Computed values

1. ZnPt2Fe in I4/mmm, (213)-oriented surface: r²SCAN E_vac − EF 4.83 eV
2. RbNi14Cu7Zn5Te2 in P4mm: r²SCAN magnetization M 0.00 μ_B/atom